compound & space group & system & functional & average Ta–Ta nearest-neighbor distance [Å] & average Ta–Nb nearest-neighbor distance [Å] & average Nb–Nb nearest-neighbor distance [Å] \\
\hline
Ta$_{0.5}$Nb$_{0.5}$ & No. 229 & statistically disordered mixed crystal & r²SCAN & 2.87 & 2.86 & 2.85 \\